{"compound": "SrAl2S4", "space_group": "No. 97", "method": "HSE06", "crystal density [g/cc]": 2.706, "mean nearest-neighbour distance [Å]": 2.387, "a [Å]": 7.500, "cell length c [Å]": 5.887, "average Sr-site bond length (8 nearest neighbors) [Å]": 3.176}
{"compound": "tetragonal SrHfO3", "space_group": "No. 140", "system": "ε_[110] = +0.75%, uniaxial", "method": "LDA", "strain-induced change in total energy [meV per atom]": 0.677, "applied uniaxial stress (σ > 0 for tension) [GPa]": 2.212}
{"compound": "ScTe", "space_group": "No. 194", "system": "-0.75% biaxial strain parallel to (10-10)", "method": "SCAN+rVV10", "average DOS within approximately ±0.2 eV of the Fermi level [states/eV per atom]": 0.561, "strain-induced change in total energy [meV per atom]": 1.154, "average in-plane normal stress (+ tensile, − compressive) [GPa]": -0.768}
{"compound": "Hf2Mn2N", "space_group": "No. 65", "method": "GGA-PBEsol", "lowest optical phonon frequency at Γ (imaginary shown as negative) [cm-1]": 95.00}
{"compound": "C6H4Br2O2S", "space_group": "No. 7", "system": "-2% biaxial strain parallel to (001)", "method": "r²SCAN+D3(BJ)", "mean atomic volume [Å³/atom]": 13.1}
{"compound": "PdCu2Ag", "space_group": "P4/mmm", "method": "HSE06", "remark": "without LO-TO splitting", "ω_max(Γ) [cm-1]": 212}
{"compound": "InGa4Al2N7", "space_group": "R3m", "method": "GGA-PBEsol", "remark": "doubtful", "electron effective mass m* [mₑ]": 0.19}
{"compound": "CaTiBr6", "space_group": "No. 148", "method": "LC-ωPBE", "calculated band gap [eV]": 7.34}
{"compound": "AuLi8", "space_group": "No. 139", "method": "GGA-PBEsol", "average DOS within approximately ±0.2 eV of the Fermi level [states/eV per atom]": 0.404}
{"compound": "Zr3TaV8", "space_group": "No. 160", "method": "SevenNet-0 (machine-learned potential)", "K0 [GPa]": 159}
{"compound": "Ni2CuIn", "space_group": "No. 123", "method": "SCAN", "remark": "doubtful", "mean Fermi velocity ⟨vF⟩ [10⁵ m/s]": 3.925}
{"compound": "CsKNa2Mg4As4", "space_group": "No. 107", "method": "HSE06", "remark": "doubtful", "mh* (harmonic average over directions) [mₑ]": 0.610}
{"compound": "Co4Ga3Al", "space_group": "No. 166", "method": "r²SCAN", "mean atomic volume [Å³/atom]": 11.4}
{"compound": "TiIrGe", "space_group": "P-6m2", "method": "HISS", "remark": "without LO-TO splitting", "ω_max(Γ) [cm-1]": 271}
{"compound": "C10H34N4Rb2O22P4", "space_group": "No. 2", "method": "HSE06+D3", "mean atomic volume [Å³/atom]": 9.4}
{"compound": "Sc5CuSe6S2", "space_group": "No. 160", "system": "-1% biaxial strain parallel to (0001)", "method": "CHGNet 0.3.0+D3(BJ) (machine-learned potential)", "mean atomic volume [Å³/atom]": 22.4}
{"compound": "Ba2AgB2Se6", "space_group": "C2/m", "method": "vdW-DF2", "average DOS within approximately ±0.4 eV of the Fermi level [states/eV per atom]": 0.228}
{"compound": "MgTiAg4", "space_group": "No. 65", "method": "r²SCAN", "crystal density [g/cc]": 8.147, "mean nearest-neighbour distance [Å]": 2.808, "a [Å]": 4.806, "b [Å]": 8.849, "cell length c [Å]": 4.827, "average Ag-site bond length (10 nearest neighbors) [Å]": 2.852}
{"compound": "BiGaO3", "space_group": "No. 167", "method": "DD-RSH-CAM", "calculated minimum vertical band gap [eV]": 4.038}
{"compound": "Y6In3O2", "space_group": "No. 139", "system": "+2.4% biaxial strain parallel to (001)", "method": "MACE-MPA-0 (machine-learned potential)", "mean atomic volume [Å³/atom]": 25.6}
{"compound": "Ba2GeO4", "space_group": "No. 40", "method": "MACE-MPA-0 (machine-learned potential)", "remark": "without LO-TO splitting", "ω_max(Γ) [cm-1]": 691}
{"compound": "YbPt5", "space_group": "No. 8", "method": "GGA-PBEsol", "remark": "doubtful", "crystal density [g/cc]": 19.08, "mean nearest-neighbour distance [Å]": 2.688}
{"compound": "Li6PO5I", "space_group": "No. 216", "system": "+1% biaxial strain parallel to (001)", "method": "HSE06", "crystal density [g/cc]": 3.091, "mean nearest-neighbour distance [Å]": 1.874, "shortest I–X distance (X in the first shell) [Å]": 2.980, "first-shell I bond distance (max.) [Å]": 3.003, "lattice strain perpendicular to the (001) planes [%]": -0.614}
{"compound": "IrRh6Zn", "space_group": "P4/mmm", "method": "GGA-PBEsol", "lowest optical phonon frequency at Γ (imaginary shown as negative) [cm-1]": 127.3}
{"compound": "VFeIrNi", "space_group": "No. 47", "system": "+0.5% biaxial strain parallel to (001)", "method": "LDA", "remark": "doubtful", "average DOS within approximately ±0.2 eV of the Fermi level [states/eV per atom]": 0.681, "mean Fermi velocity ⟨vF⟩ [10⁵ m/s]": 3.010, "spin polarisation in the vicinity of the Fermi level [%]": -34.75, "maximum site-projected spin moment [Bohr magnetons]": 1.863}
{"compound": "ZrSn5N8", "space_group": "R-3m", "method": "AM05", "calculated minimum vertical band gap [eV]": 0.766}
{"compound": "9R perovskite BaSiO3", "system": "+0.75% biaxial strain parallel to (0001)", "method": "CHGNet 0.3.0 (machine-learned potential)", "mean atomic volume [Å³/atom]": 12.4}
{"compound": "BaCaRuBO6", "space_group": "No. 216", "method": "MVS", "remark": "not the ground state", "maximum site-projected spin moment [Bohr magnetons]": 1.888}
{"compound": "Hf4N3", "space_group": "No. 166", "system": "+1.5% biaxial strain parallel to (0001)", "method": "r²SCAN", "lattice strain perpendicular to the (0001) planes [%]": -0.894}
{"compound": "Ge3Si", "space_group": "No. 11", "system": "+2% biaxial strain parallel to (001)", "method": "GFN1-xTB (tight binding)", "lowest optical phonon frequency at Γ (imaginary shown as negative) [cm-1]": 51.02}
{"compound": "CrPtPdNi", "space_group": "No. 10", "method": "MACE-MPA-0 (machine-learned potential)", "remark": "not the ground state", "G_Hill [GPa]": 74.11, "Young's modulus (Voigt–Reuss–Hill average) [GPa]": 194.0, "Poisson's ratio (Hill)": 0.309, "polycrystalline longitudinal elastic wave velocity vl [km s⁻¹]": 4.700, "polycrystalline transverse sound velocity [km s⁻¹]": 2.472, "θD from elastic constants [K]": 340.6}
{"compound": "Cs3KRb2Te6", "space_group": "Imm2", "method": "PBEsol+D3", "electron effective mass m* [mₑ]": 0.30}